First-principles data

Formula & Symmetry & System & Functional & Remark & ⁸⁹Y principal hyperfine coupling constant (smallest in magnitude) [MHz] & Intermediate-magnitude principal value of the ⁸⁹Y hyperfine tensor [MHz] & ⁸⁹Y HFC principal value (largest in magnitude) [MHz] \\
\hline
cubic yttrium sesquioxide & Ia-3 & vacancy–nitrogen complex (V$_{\mathrm{O}}$–N$_{\mathrm{O}}$), charge 0, spin 1/2, about C1 symmetry, nucleus: Y with 5 O at 2.18 to 2.27 Å, 4.21 Å from the atom with the most spin & HSE06 hybrid DFT & hardly checked against measurements for such a metal; the orbital term is left out, and may be large; the isotropic part lacks core polarization & -48.8 & -49.2 & -66.5 \\